At the RPBE level, the Σ5 (310)[001] symmetric tilt GB in CsCl-type RuAl with Ni on Ru sites (1.18 solute atoms per nm²) (remark: not checked against measurements; the solute's site lies off the boundary plane) shows a segregation energy relative to the equivalent site in bulk RuAl (negative if bound), most stable site of 0.15 eV.